Computed values

* SrSnO3 (P21/c): r2SCAN shifted to the HSE06 gap refractive index at long wavelengths 1.89, electronic permittivity 3.58, refractive index at 589 nm 1.93, birefringence at long wavelengths 0.041, birefringence at 589 nm 0.043, Abbe number 37
* mercury phosphide HgP₂ (#33): r2SCAN shifted to the HSE06 gap refractive index at long wavelengths 3.28, electronic permittivity 10.8, refractive index at 589 nm 4.15, birefringence at long wavelengths 0.035, birefringence at 589 nm 0.215, onset of direct absorption at 1 per μm 2.13 eV
* Li2Ag(CO3)2 (P-1): r2SCAN shifted to the HSE06 gap refractive index at long wavelengths 1.88, electronic permittivity 3.54, refractive index at 589 nm 2.11, birefringence at long wavelengths 0.543, birefringence at 589 nm 0.875, onset of direct absorption at 1 per μm 2.21 eV
* BaAuP (P213): r2SCAN+rVV10 shifted to the HSE06 gap refractive index at long wavelengths 3.78, electronic permittivity 14.3, refractive index at 589 nm 4.21, onset of direct absorption at 1 per μm 1.25 eV, theoretical onset above band gap 0.17 eV, onset of direct absorption at 10 per μm 1.29 eV
* K₂WBr₂Cl₄ (#87): r2SCAN+U+rVV10 shifted to the HSE06 gap refractive index at long wavelengths 1.94, electronic permittivity 3.78, refractive index at 589 nm 2.05, birefringence at long wavelengths 0.026, birefringence at 589 nm 0.083, onset of direct absorption at 1 per μm 2.58 eV
* Fe₃(PO₄)₂(OH)₃ (#60): r2SCAN+U shifted to the HSE06 gap refractive index at long wavelengths 1.87, electronic permittivity 3.49, refractive index at 589 nm 1.93, birefringence at long wavelengths 0.076, birefringence at 589 nm 0.090, Abbe number 18
* nickel aluminum chromium oxide NiAlCrO₄ (#91): r2SCAN+U shifted to the HSE06 gap refractive index at long wavelengths 1.96, electronic permittivity 3.83, refractive index at 589 nm 1.99, birefringence at long wavelengths 0.003, birefringence at 589 nm 0.004, Abbe number 38
* actinium palladium iridium oxide AcPdIrO₆ (#163): r2SCAN shifted to the HSE06 gap refractive index at long wavelengths 2.66, electronic permittivity 7.07, refractive index at 589 nm 3.88, birefringence at long wavelengths 0.267, birefringence at 589 nm 0.704, onset of direct absorption at 1 per μm 1.68 eV
* BaZr4(AsO4)6 (R-3): r2SCAN shifted to the HSE06 gap refractive index at long wavelengths 1.71, electronic permittivity 2.92, refractive index at 589 nm 1.73, birefringence at long wavelengths 0.023, birefringence at 589 nm 0.024, Abbe number 46
* ordered Rb₀.₄K₀.₆Br (#12): r2SCAN+rVV10 shifted to the HSE06 gap refractive index at long wavelengths 1.60, electronic permittivity 2.57, refractive index at 589 nm 1.63, birefringence at long wavelengths 0.009, birefringence at 589 nm 0.009, Abbe number 38
* La₃Mg₂Sb₃O₁₄ (#166): r2SCAN shifted to the HSE06 gap refractive index at long wavelengths 1.92, electronic permittivity 3.69, refractive index at 589 nm 1.95, birefringence at long wavelengths 0.009, birefringence at 589 nm 0.010, Abbe number 42
* PtRhSbO₆ (#163): r2SCAN shifted to the HSE06 gap refractive index at long wavelengths 2.57, electronic permittivity 6.58, refractive index at 589 nm 2.77, birefringence at long wavelengths 0.124, birefringence at 589 nm 0.124, onset of direct absorption at 1 per μm 2.41 eV
* Au4BrCl3 (Cmm2): r2SCAN+rVV10 shifted to the HSE06 gap refractive index at long wavelengths 2.33, electronic permittivity 5.42, refractive index at 589 nm 2.46, birefringence at long wavelengths 0.150, birefringence at 589 nm 0.216, Abbe number 13
* RbBaPS₄ (#62): r2SCAN+rVV10 shifted to the HSE06 gap refractive index at long wavelengths 2.06, electronic permittivity 4.23, refractive index at 589 nm 2.12, birefringence at long wavelengths 0.023, birefringence at 589 nm 0.032, Abbe number 22
* KAuS2 (P4/mbm): r2SCAN+rVV10 shifted to the HSE06 gap refractive index at long wavelengths 2.54, electronic permittivity 6.47, refractive index at 589 nm 2.87, birefringence at long wavelengths 0.660, birefringence at 589 nm 0.924, onset of direct absorption at 1 per μm 2.59 eV
* orthorhombic CsCu₅S₃: r2SCAN shifted to the HSE06 gap refractive index at long wavelengths 2.75, electronic permittivity 7.59, refractive index at 589 nm 3.26, birefringence at long wavelengths 0.319, birefringence at 589 nm 0.871, onset of direct absorption at 1 per μm 1.75 eV
* Te17Se12 (P1): r2SCAN+rVV10 shifted to the HSE06 gap refractive index at long wavelengths 3.71, electronic permittivity 13.8, refractive index at 589 nm 4.11, birefringence at long wavelengths 0.300, birefringence at 589 nm 0.728, onset of direct absorption at 1 per μm 1.06 eV
* Rb3Li2VF9 (C2/m): r2SCAN+U shifted to the HSE06 gap refractive index at long wavelengths 1.49, electronic permittivity 2.22, refractive index at 589 nm 1.50, birefringence at long wavelengths 0.012, birefringence at 589 nm 0.013, Abbe number 58
* sodium calcium hydride Na₄CaH₆ (#63): r2SCAN shifted to the HSE06 gap refractive index at long wavelengths 1.70, electronic permittivity 2.90, refractive index at 589 nm 1.76, birefringence at long wavelengths 0.012, birefringence at 589 nm 0.010, Abbe number 20
* strontium magnesium beryllium hydride SrMgBe₂H₈ (#147): r2SCAN shifted to the HSE06 gap refractive index at long wavelengths 1.78, electronic permittivity 3.18, refractive index at 589 nm 1.82, birefringence at long wavelengths 0.013, birefringence at 589 nm 0.014, Abbe number 30
* Ba2RuF8 (C2/m): r2SCAN shifted to the HSE06 gap refractive index at long wavelengths 1.54, electronic permittivity 2.37, refractive index at 589 nm 1.55, birefringence at long wavelengths 0.059, birefringence at 589 nm 0.064, Abbe number 53
* C₄H₆CdN₈S₂ (#14): r2SCAN+rVV10 shifted to the HSE06 gap refractive index at long wavelengths 1.89, electronic permittivity 3.59, refractive index at 589 nm 1.94, birefringence at long wavelengths 0.186, birefringence at 589 nm 0.208, Abbe number 26
* double half-Heusler Ti₂FeNiSb₂: r2SCAN shifted to the HSE06 gap refractive index at long wavelengths 4.37, electronic permittivity 19.1, refractive index at 589 nm 5.95, birefringence at long wavelengths 0.045, birefringence at 589 nm 0.374, onset of direct absorption at 1 per μm 1.52 eV
* mercury uranium iodide HgUI₆ (#2): r2SCAN+rVV10 shifted to the HSE06 gap refractive index at long wavelengths 2.21, electronic permittivity 4.89, refractive index at 589 nm 2.38, birefringence at long wavelengths 0.256, birefringence at 589 nm 0.340, onset of direct absorption at 1 per μm 2.31 eV